Calculated properties

When Be2Mg3Se2Te3 in R3m, rhombohedral (+2% equibiaxial strain in (0001)) is calculated with HSE06, the unit cell dimension a is 4.244 Å, the lattice parameter c is 51.84 Å, the D_calc is 3.892 g/cm^3, the mean nearest-neighbour (NN) spacing is 2.515 Å, the min. Te–1NN distance is 2.411 Å and the longest center-to-vertex distance in the Te coordination polyhedron is 2.789 Å.

We ran r2SCAN on Hf4V5 in I4/mmm, tetragonal and found that its formation energy from the elements is 0.14 eV/atom.

We ran r²SCAN+D3(BJ) on LiYO2 in P4/nmm, tetragonal and found that its electron band mass is 0.56 m_0.

When Y3ScO6 in R-3, rhombohedral (+2.25% equibiaxial strain in (10-10)) is calculated with HSE06+BSE, the real part of the complex refractive index at 589 nm with excitonic effects is 2.059.

We ran RPA@r²SCAN on 3C-BaRuO3 and found that its formation energy from the elements is -1.91 eV/atom.

When SnGe2Si2 in Imm2 is calculated with SevenNet-0 (machine-learned potential) (remark: without LO-TO splitting), the maximum zone-center phonon frequency (no LO-TO splitting) is 394 1/cm.

When Co2Pt7 in Fmmm is calculated with r2SCAN (remark: without LO-TO splitting), the maximum zone-center phonon frequency (no LO-TO splitting) is 217 1/cm.

When Ir4Rh5Ni in P4/mmm, tetragonal (-0.5% uniaxial deformation along [001]) is calculated with PBEsol, the D(E) averaged from about 0.2 eV below to about 0.2 eV above EF is 1.218 states/eV per atom, the E_strain is 0.374 meV/atom and the uniaxial stress (tension positive) is -1.687 GPa.

When MgTiIrAl in F-43m, cubic is calculated with HSE06, the cell volume per atom is 14.8 Å3/atom.

We ran r2SCAN on MnFe3 in Pmma, orthorhombic (+1.5% uniaxial deformation along [100]) and found that its total magnetic moment per atom is 2.91 Bohr magnetons per atom.

We ran r2SCAN on Cd2Mg2SeTe3 in P3m1, trigonal and found that its polycrystalline shear modulus in the Voigt-Reuss-Hill approximation is 14.07 GPa, its Hill-averaged Young's modulus is 37.86 GPa, its elastic stiffness c11 is 61.33 GPa, its elastic stiffness c12 is 33.76 GPa and its elastic stiffness c13 is 27.38 GPa.

When BaTi2AlO6 in Cm, monoclinic (-1% uniaxial deformation along [001]) is calculated with r2SCAN, the unit cell dimension a is 9.142 Å, the b-axis lattice constant is 5.632 Å, the lattice parameter c is 5.258 Å, the D_calc is 5.322 g/cm^3, the mean nearest-neighbour (NN) spacing is 1.971 Å and the min. Ba–1NN distance is 2.427 Å.